[HSE06] CrVO4-type InPO4: optical permittivity ε_opt = 2.92, lowest optical phonon frequency at Γ = 90 cm^-1, maximum phonon frequency ω_max at Γ (with NAC) = 1219 cm^-1
[r2SCAN] BaSn3O4 in P-62c, #190: theoretical E_g (direct) = 2.18 eV
[r2SCAN] CaGd4O7 in P-1, #2, (01-1)-oriented surface: E_surf = 0.87 J/m^2
[r2SCAN's bands fitted to HSE06's (with spin-orbit coupling)] Mg8ZnN6 in P6_3/mcm, #193: band gap used in the calculation (HSE06 with spin-orbit coupling) = 2.19 eV